First-principles data

## Ge (P43212)
PET-OMAD-S (machine-learned potential) results
transverse speed of sound in a polycrystal: 2.429 km/s
elastic Debye temperature: 294.2 K
measured: Ge (Fd-3m): transverse speed of sound 3.18 km/s (298 K, quasi-isotropic); Ge (phase not stated): Debye temperature 354 K (80 K, calorimetric)